transition-state theory on RPBE//r2SCAN+rVV10 gives the etch step (*Si)(*SiH)SiF2 + HCl(g) → (*SiH)SiClF2 + *SiH (HCl breaking the Si-Si back bond; once the site has reacted with 1 HF) on Si(110) surface with each topmost Si atom bonded to one H atom (1.25 nm² cell) (remark: r2SCAN+rVV10 missed its lab check on barriers) a decadic logarithm of the barrier-crossing frequency per vacant site in s⁻¹ from the gas at 1 Torr and 25 °C of -32.0, a decadic logarithm of the barrier-crossing frequency per vacant site in s⁻¹ from the gas at 1 Torr and 250 °C of -17.0 and a decadic logarithm of the barrier-crossing frequency per vacant site in s⁻¹ from the gas at 1 Torr and 600 °C of -8.9.
transition-state theory on RPBE//r2SCAN+rVV10 gives the etch step (*O)2GeF2 + HCl(g) → (*O)GeClF2 + *OH (HCl breaking the Ge-O back bond; once the site has reacted with 1 HF; Ge in place of the reacting Si atom) on α-cristobalite SiO2(101) with 4.9 single silanols per nm² (1.63 nm² cell) (remark: r2SCAN+rVV10 missed its lab check on barriers) a decadic logarithm of the barrier-crossing frequency per vacant site in s⁻¹ from the gas at 1 Torr and 25 °C of -18.3, a decadic logarithm of the barrier-crossing frequency per vacant site in s⁻¹ from the gas at 1 Torr and 250 °C of -9.5 and a decadic logarithm of the barrier-crossing frequency per vacant site in s⁻¹ from the gas at 1 Torr and 600 °C of -4.7.
transition-state theory on r2SCAN+rVV10 gives the etch step (*Ge)SiHF2 + H2O(g) → *GeH + SiHF2(OH)(g) (H2O breaking the last Si-Ge back bond) on Ge(111) surface with each topmost Ge atom bonded to one H atom (1.25 nm² cell) (remark: this method missed its lab check on barriers) a decadic logarithm of the barrier-crossing frequency per vacant site in s⁻¹ from the gas at 1 Torr and 25 °C of -12.5, a decadic logarithm of the barrier-crossing frequency per vacant site in s⁻¹ from the gas at 1 Torr and 250 °C of -6.5, a decadic logarithm of the barrier-crossing frequency per vacant site in s⁻¹ from the gas at 1 Torr and 600 °C of -3.2, a log10 of the rate constant in s⁻¹ for reaction from the adsorbed state at 25 °C of -6.0 and a log10 of the rate constant in s⁻¹ for reaction from the adsorbed state at 250 °C of 1.6.